Simulation summary

Crystal  Symmetry  Case  Theory  Result
Ga2TeSe  No. 69  biaxially strained by +1% in the (001) plane  PBE  elastic strain energy 0.917 meV/atom; half-trace of the in-plane stress tensor (compression negative) 0.649 GPa
Mn-Fe-Pt-Pd compound MnFe3Pt2Pd2  No. 47  uniaxial ε_[100] = +2.4%, ε⊥ = 0  MACE-MPA-0 (machine-learned potential)  elastic strain energy 5.611 meV/atom; uniaxial tensile stress (negative in compression) 5.211 GPa
cadmium zinc sulfide (CdZn2S3)  No. 44  biaxially strained by +1% in the (100) plane  PBE  elastic strain energy 1.422 meV/atom; half-trace of the in-plane stress tensor (compression negative) 1.171 GPa
GaAlNAs  No. 156  biaxially strained by -1% in the (0001) plane  r²SCAN  elastic strain energy 2.021 meV/atom; half-trace of the in-plane stress tensor (compression negative) -2.047 GPa
SnSi3O8  No. 10  biaxially strained by +1.6% in the (001) plane  rigid-ion Morse (force field)  elastic strain energy 6.480 meV/atom; half-trace of the in-plane stress tensor (compression negative) 6.941 GPa
MoSeTe  No. 160  biaxially strained by -1.2% in the (0001) plane  optB86b-vdW  elastic strain energy 3.739 meV/atom; half-trace of the in-plane stress tensor (compression negative) -2.210 GPa
Pd-Cu compound PdCu5  No. 12  biaxially strained by +1.6% in the (010) plane  MEAM (force field)  elastic strain energy 4.182 meV/atom; half-trace of the in-plane stress tensor (compression negative) 3.440 GPa
hafnium zirconium selenide (Hf2ZrSe6)  No. 164  -3% (0001) biaxial strain, out-of-plane dimension fixed  PBE+D3(BJ)  elastic strain energy 19.73 meV/atom; half-trace of the in-plane stress tensor (compression negative) -4.346 GPa